Computed values

Zn at the Mo(110)/TiN(111) coincidence interface with Ti-terminated TiN, area per solute 0.98 nm², supercell with 14:13 surface cells, rotation angle 0.8°, in-plane strains in TiN of 0.2% and -2.7% | r2SCAN (remark: this method missed its lab check; an idealized interface, with no sites tried inside the TiN) | Rice-Wang change in cleavage work per impurity atom (negative when embrittling), impurity left on the TiN side of the cleaved interface: -0.35 eV | change in work of separation per unit area, solute on the TiN fracture surface: -0.06 J/m2
N at the coincidence boundary between Cu (111) and hexagonal wurtzite AlN (0001) terminated by Al, area per solute 0.72 nm², supercell with 13:9 surface cells, rotation angle 13.9°, in-plane strains in AlN of -2.2% and -2.2% | PBEsol (remark: the same calculation in r2SCAN missed its lab check; an idealized interface, with no sites tried inside the AlN; the conductor would break within itself first) | Rice-Wang change in cleavage work per impurity atom (negative when embrittling), impurity left on the Cu side of the cleaved interface: 1.00 eV
C-for-Si substitution at the CSL interface of tetragonal MoSi$_{2}$(110) and WC-type TaN(0001) (Ta-terminated), area per solute 0.71 nm², supercell with 4:9 surface cells, rotation angle 0.1°, in-plane strains in TaN of 2.8% and 2.5% | PBEsol (remark: the same calculation in r2SCAN missed its lab check; an idealized interface, with no sites tried inside the TaN; the conductor would break within itself first) | Rice-Wang change in cleavage work per impurity atom (negative when embrittling), impurity left on the MoSi$_{2}$ side of the cleaved interface: 0.98 eV
Mn substituting for Si at the coincidence interface of B20 CoSi(001) with Ti-terminated TiN(111), one solute atom per 1.15 nm², matched at 6:15 surface cells, rotated by 0°, TiN strained by 1.5% and -2.4% | r2SCAN (remark: this method missed its lab check; an idealized interface, with no sites tried inside the TiN; r2SCAN probably overstates its magnetism; the host has moments that may be an artifact; the interface was relaxed in a higher electronic state; the conductor would break within itself first) | Rice-Wang change in cleavage work per impurity atom (negative when embrittling), impurity left on the CoSi side of the cleaved interface: 0.47 eV | change in work of separation per unit area, solute on the CoSi fracture surface: 0.07 J/m2